| compound | space group | method | result |
|---|---|---|---|
| LaAg4In2 | I4/mmm | DFT-r2SCAN | reflectance (450 nm) 58 %; reflectance (550 nm) 61 %; reflectance (633 nm) 61 %; reflectance (650 nm) 61 % |
| monoclinic K2Cu3P4O12F4 | P21/c, no. 14 | DFT-HSE06 | computed band gap 3.90 eV |
| triclinic Sn(AsO4)(OH) | P-1, no. 2 | DFT-r2SCAN | electrons per atom (filled shells, As 4s) 0.5; band centre from the valence band top (filled shells, As 4s) -8.44 eV; electrons per atom (filled shells, As 4p) 1.2; band centre from the valence band top (filled shells, As 4p) -4.45 eV; electrons per atom (filled shells, O 2p) 5.0; band centre from the valence band top (filled shells, O 2p) -2.32 eV |
| monoclinic sodium thallium iron bromide NaTlFe2Br8 | C2/m, no. 12 | r²SCAN+U+rVV10 shifted to the HSE06 gap | refractive index at 589 nm (at 19° from a) 2.02; refractive index at 589 nm (along b) 2.06; refractive index at 589 nm (at 13° from c) 2.12 |